First-principles data

Calculations on the (11-20) surface of GaAl3As3Sb [P3m1] (8.2 Å film) with HSE06 yield a surface energy σ of 0.58 J/m^2.
Calculations on the (100) surface of Ag3Cu [P4/nmm] (8.5 Å film) with LDA (remark: doubtful: it includes the strain energy of another functional's geometry) yield a surface energy σ of 1.69 J/m^2.
With HSEsol, we obtain for the (001) surface of Pd5AuAl6 [P2/m] (13.0 Å film) (remark: doubtful: it includes the strain energy of another functional's geometry) a surface energy σ of 1.45 J/m^2.
With HSE06, we obtain for the (11-20) surface of rhombohedral trimagnesium dinitride [R-3c] (5.4 Å film) a surface energy σ of 1.60 J/m^2.
Calculations on the (101) surface of tetragonal SrGaAlSe4 [P4/nbm] (4.8 Å film) with PET-OMat-S+D3(BJ) (machine-learned potential) yield a surface energy σ of 0.42 J/m^2.
With HSE06, we obtain for the (010) surface of triclinic RuAgO4 [P-1] (14.4 Å film) (remark: doubtful: it includes the strain energy of another functional's geometry) a surface energy σ of 0.18 J/m^2.
Calculations on the (010) surface of orthorhombic AgSbSe [Pnma] (8.6 Å film) with r²SCAN+rVV10+SOC (remark: doubtful: it includes the strain energy of another functional's geometry) yield a surface energy σ of 0.45 J/m^2.
Calculations on the (001) surface of VCoAs [Pnma] (13.7 Å film) with PET-OMat-S (machine-learned potential) yield a surface energy σ of 1.88 J/m^2.
Calculations on the (110) surface of cubic HfRhPdSn [F-43m] (4.6 Å film) with r2SCAN yield a surface energy σ of 1.33 J/m^2.
With HSE06, we obtain for the (001) surface of tetragonal Ta2Nb2Ru [I4/mmm] (16.3 Å film) (remark: doubtful: it includes the strain energy of another functional's geometry) a surface energy σ of 3.47 J/m^2.
Calculations on the (110) surface of triclinic BaAs2Te2Se6 [P-1] (8.6 Å film) with HSE06 yield a surface energy σ of 0.09 J/m^2.
With LDA, we obtain for the (10-10) surface of YSc2S3 [P-3m1] (9.6 Å film) (remark: doubtful: it includes the strain energy of another functional's geometry) a surface energy σ of 1.54 J/m^2.
Calculations on the (110) surface of cubic MgAgSn [F-43m] (13.7 Å film) with PBEsol yield a surface energy σ of 0.88 J/m^2.
Calculations on the (110) surface of tetragonal TiV4Pt5 [P4/mmm] (7.6 Å film) with optB88-vdW (remark: doubtful: it includes the strain energy of another functional's geometry) yield a surface energy σ of 2.76 J/m^2.
Calculations on the (110) surface of monoclinic Zr8C3N2 [C2/m] (11.1 Å film) with PET-OMat-S (machine-learned potential) yield a surface energy σ of 1.68 J/m^2.
With rMS-RPBEl, we obtain for the (100) surface of tetragonal La2AgSn2 [P4/mbm] (7.6 Å film) (remark: doubtful: it includes the strain energy of another functional's geometry) a surface energy σ of 0.85 J/m^2.
With PET-OMAD-S (machine-learned potential), we obtain for the (110) surface of orthorhombic CaPtAl4 [Cmcm] (8.1 Å film) a surface energy σ of 1.21 J/m^2.
With PET-OMAD-S (machine-learned potential), we obtain for the (100) surface of orthorhombic YSc2N3 [Pmmn] (4.9 Å film) a surface energy σ of 2.93 J/m^2.
With HSE06, we obtain for the (001) surface of orthorhombic Ni2SnAs [Pmmn] (6.5 Å film) (remark: doubtful: it includes the strain energy of another functional's geometry) a surface energy σ of 1.04 J/m^2.
Calculations on the (100) surface of tetragonal Ca4Sb2N [I4/mmm] (7.1 Å film) with HSE06 (remark: doubtful: it includes the strain energy of another functional's geometry) yield a surface energy σ of 0.76 J/m^2.
Calculations on the (10-10) surface of Sc4IrCu2Zn [R-3m] (4.0 Å film) with N12 (remark: doubtful: it includes the strain energy of another functional's geometry) yield a surface energy σ of 1.64 J/m^2.
With PBEsol, we obtain for the (010) surface of monoclinic Sr2GaSbP [P21/m] (8.8 Å film) a surface energy σ of 0.58 J/m^2.
With r2SCAN, we obtain for the (101) surface of tetragonal cadmium(II) selenide [P42/mnm] (11.2 Å film) a surface energy σ of 0.36 J/m^2.
Calculations on the (100) surface of tetragonal SrCoRuGe2 [I-4m2] (6.2 Å film) with r2SCAN yield a surface energy σ of 1.57 J/m^2.
With r2SCAN, we obtain for the (010) surface of monoclinic lanthanum cobalt manganese oxide (10.8 Å film) a surface energy σ of 1.35 J/m^2.
Calculations on the (100) surface of tetragonal AgIn2PSe2 [I-4m2] (4.2 Å film) with r²SCAN+SOC (remark: doubtful: it includes the strain energy of another functional's geometry) yield a surface energy σ of 0.42 J/m^2.
With PET-OMat-S (machine-learned potential), we obtain for the (100) surface of tetragonal Ti2VSi2 [P4/mbm] (6.4 Å film) a surface energy σ of 2.50 J/m^2.
Calculations on the (100) surface of orthorhombic BeZnSe2 [Pmn21] (9.5 Å film) with HSE06 yield a surface energy σ of 0.39 J/m^2.
With PBEsol, we obtain for the (11-20) surface of hexagonal Ni5Cu [P-6m2] (3.7 Å film) a surface energy σ of 2.54 J/m^2.
Calculations on the (110) surface of tetragonal La5PtZn4 [P4/mmm] (10.4 Å film) with HSE06 (remark: doubtful: it includes the strain energy of another functional's geometry) yield a surface energy σ of 0.80 J/m^2.
With HISS, we obtain for the (100) surface of Nb3MoCN2 [Immm] (8.7 Å film) (remark: doubtful: it includes the strain energy of another functional's geometry) a surface energy σ of 1.92 J/m^2.
With GAM, we obtain for the (001) surface of Ni2PtF8 [C2/m] (4.2 Å film) (remark: not the ground state; doubtful: it includes the strain energy of another functional's geometry) a surface energy σ of 0.12 J/m^2.